Simulation summary

cubic RuAl intermetallic (Pm-3m), step along [010] on the Al-ended (100) surface, single-height step on vicinal (201) with 6.0 Å wide terraces, no reconstruction, PBEsol lowest-energy edge at midpoint chemical potentials, minimum coordination number 6 at Al, 0.5 extra Al atoms per repeat unit with respect to the bulk and terraces, at the Ru site with coordination number 12 within 3.09 Å / GGA-PBEsol / outward displacement from the bulk position normal to the vicinal surface: 0.10 Å / mean bond strain with respect to the bulk crystal: -0.4 % / εd − EF (occupied states only): -2.48 eV